Calculated properties

Within DFT (LDA), orthorhombic Au2CuAg5 in Pmm2 (remark: doubtful: it includes the strain energy of another functional's geometry) is found to have an alloy formation enthalpy from the Pmm2 parent compounds Ag5Cu3 and Ag5Au3 of 2.512 meV per atom.